First-principles data

RPBE//rev-vdW-DF2 run on cyclo-C(CH2CH3)(O)CCCHCH adsorbed on Rh(211) (remark: the same calculation in rev-vdW-DF2 missed its lab check) finished: formation energy referenced to gas-phase CH4, H2O and H2 = 9.62 eV
r2SCAN on r2SCAN+rVV10 geometries run on phosphorus-doped oxide (PSG) with 1 P per 8 Si (Si32P4O74 cell), one CO2 molecule, at the migration bottleneck of one glass model, inside a ring with 8 Si, 2 P and 10 O members, centred 2.21 Å from the nearest atom before gas insertion, tightest contact 2.60 Å from guest C to host O (remark: not checked against measurements; the glass is a bond-switching model) finished: activation energy of permeability (peak of the lowest-barrier path across the glass, gas-phase reference) = 0.86 eV, diffusion barrier (highest point on the lowest-barrier path through the glass, relative to the lowest-energy site) = 0.96 eV
optB88-vdW//rev-vdW-DF2 run on Ta(CH3CH(CH2)CH3)F4* → Ta(CH3C(CH2)CH3)F4* + H* on the Al-terminated Al3Ta(110) surface (remark: the same calculation in rev-vdW-DF2 missed its lab check; the barrier may be too low, as DFT didn't follow the whole path) finished: activation energy (Ea) relative to the adsorbed reactant state = 0.53 eV
r2SCAN run on amorphous In-Zn-O with In:Zn = 1:2, H atom (neighbours Zn at 1.76 Å (which has 4 O), Zn at 1.77 Å (5 O); nearest O at 2.29 and 2.39 Å) with the most spin in its sphere at an O vacancy holding two H (charge +1; as two H on metals; the missing O was bonded to 2 In and 2 Zn; nearest metals Zn at 1.9 Å, In at 2.1 Å, In at 2.3 Å, Zn at 3.0 Å and Zn at 3.4 Å) (remark: a learned potential made the glass; this form is never the stable one in HSE06) finished: Fermi contact term of the ¹H hyperfine interaction = 767 MHz, ¹H hyperfine interaction along the principal axis of weakest coupling = 765 MHz, ¹H hyperfine coupling tensor principal component (intermediate in magnitude) = 767 MHz, strongest principal hyperfine coupling to the hydrogen-1 nucleus = 769 MHz
LAK run on cubic Laves phase LaAl2, DFT-r2SCAN optimised crystal structure finished: Sharvin conductance per unit area through the (001) plane = 0.447 ×10¹⁵ S/m², Sharvin conductance per unit area through the (110) plane = 0.442 ×10¹⁵ S/m², Sharvin conductance per unit area through the (111) plane = 0.447 ×10¹⁵ S/m²
transition-state theory with Eckart tunneling on r2SCAN-D4//ωB97X-D3(BJ) run on the gas-phase reaction HfCp2Cl2 + SiH(OSiH3)3 → HfHCp2Cl + SiCl(OSiH3)3, second reactant: a molecular model of a hydride; surface modeled: silica (remark: not checked against measurements; part of the path wasn't followed, so the barrier may be higher) finished: log10 of the high-pressure-limit rate constant (cm³ molecule⁻¹ s⁻¹) at 100 °C = -29.3, log10 of the high-pressure-limit rate constant (cm³ molecule⁻¹ s⁻¹) at 200 °C = -26.6, log10 of the high-pressure-limit rate constant (cm³ molecule⁻¹ s⁻¹) at 300 °C = -24.8, log10 of the high-pressure-limit rate constant (cm³ molecule⁻¹ s⁻¹) at 400 °C = -23.6
DD-PBE0 run on amorphous In-Zn-O (In:Zn = 1:5) containing one interstitial N2 molecule, at a site beside a void where it rests at charge 0 as an N2 molecule, with N bonded to Zn at 2.26 Å, and N bonded to Zn at 2.44 Å, Fermi level at the conduction band minimum, against N2 gas (remark: a learned potential made the glass; not checked against measurements; without dispersion; one site in one model; includes a lasting rearrangement of the glass) finished: E_form, charge state 0 = 1.68 eV
transition-state theory with Eckart tunneling on ωB97M-V//ωB97X-D3(BJ) run on the gas-phase ligand exchange Rh(CH2CHCH2)3 + Al(CH3)3 → Rh(CH2CHCH2)2(CH3) + Al(CH2CHCH2)(CH3)2 (remark: not checked against measurements; part of the path wasn't followed, so the barrier may be higher; a lower saddle may exist) finished: log10(k∞/k_coll) at 100 °C = -15.4, log10(k∞/k_coll) at 200 °C = -13.6, log10(k∞/k_coll) at 300 °C = -12.5, log10(k∞/k_coll) at 400 °C = -11.7